1. RhBi2(010) surface (space group P21/c), 13.6 Å film: EV93 mean density of states in a window of roughly ±0.2 eV centred on EF 0.473 states/eV per atom
2. Sc2AgGa (space group P4/mmm), (110) surface, 9.3 Å film: r2SCAN+SOC mean density of states in a window of roughly ±0.2 eV centred on EF 0.803 states/eV per atom
3. ScNi2Ge2 (space group I4/mmm), (100) surface, 5.8 Å film: r2SCAN meta-GGA mean density of states in a window of roughly ±0.2 eV centred on EF 0.665 states/eV per atom
4. SrRhGa(100) surface (space group P4/nmm), 4.4 Å film: HSE06 hybrid DFT (remark: doubtful) mean density of states in a window of roughly ±0.2 eV centred on EF 0.561 states/eV per atom
5. Heusler NbNi2Ga: GGA-PBEsol mean density of states in a window of roughly ±0.2 eV centred on EF 0.613 states/eV per atom, ⟨vF⟩ 3.265 10⁵ m/s
6. Ba3Sr2Ca(100) surface (space group Cmmm), 6.6 Å film: optB88-vdW (remark: doubtful) mean density of states in a window of roughly ±0.2 eV centred on EF 1.283 states/eV per atom
7. PtPd3Ag2(100) surface (space group P21/m), 7.9 Å film: GGA-PBEsol mean density of states in a window of roughly ±0.2 eV centred on EF 1.141 states/eV per atom
8. CoPtSe4 (space group P2/m), sheet, 2 layers: r2SCAN meta-GGA mean density of states in a window of roughly ±0.2 eV centred on EF 0.560 states/eV per atom
9. Ta5Pd (space group P4/mmm), (101) surface, 12.4 Å film: GGA-PBEsol mean density of states in a window of roughly ±0.2 eV centred on EF 0.879 states/eV per atom
10. TiNi2Sn (space group Fm-3m): r2SCAN+rVV10 mean density of states in a window of roughly ±0.2 eV centred on EF 0.608 states/eV per atom, ⟨vF⟩ 3.333 10⁵ m/s
11. AuAg4, (10-11) surface slab, about 10 Å thick ({733} on the underlying cubic axes): HSE06 hybrid DFT mean density of states in a window of roughly ±0.2 eV centred on EF 0.248 states/eV per atom
12. Nb2W2Mo(010) surface (space group Fmm2), 6.8 Å film: GGA-PBEsol mean density of states in a window of roughly ±0.2 eV centred on EF 1.002 states/eV per atom
13. La3Pt3P2(110) surface (space group Cmcm), 7.8 Å film: DFT-LDA mean density of states in a window of roughly ±0.2 eV centred on EF 0.667 states/eV per atom
14. Au2SnBi(100) surface (space group Pmmn), 4.4 Å film: vdW-DF3-opt1 mean density of states in a window of roughly ±0.2 eV centred on EF 0.426 states/eV per atom
15. Co4Pt3Pd2Ni(110) surface (space group P4/mmm), 5.6 Å film: HSE06 hybrid DFT (remark: doubtful: the cells may be in different spin or electronic states, so their differences needn't come from the stated change) mean density of states in a window of roughly ±0.2 eV centred on EF 0.342 states/eV per atom, spin polarization near EF -27.06 %, highest spin moment of any atom 2.554 Bohr magnetons
16. YScAuAg(110) surface (space group P4mm), 9.7 Å film: HSE06 hybrid DFT mean density of states in a window of roughly ±0.2 eV centred on EF 0.718 states/eV per atom